Q: What does DFT-PBEsol give for Pd5Au(100) surface (space group C2/m, no. 12) (thickness t = 11.3 Å)?
A: The density of electronic states g(E) within roughly 0.2 eV on either side of the Fermi level is 1.904 states/eV per atom.

Task: estimate the DFT (r2SCAN) result for Ti6ZnBi (space group P-6m2, no. 187).
Answer: a-axis lattice constant 5.825 Å and cell parameter along the c axis 4.743 Å